Q: What does PBE0@PBE give for MgWO4 (I41/amd)?
A: The calculated bandgap energy is 6.88 eV.
In experiments on MgWO4 (wolframite, P2/c), the band gap is 4.06 eV (direct, optical absorption).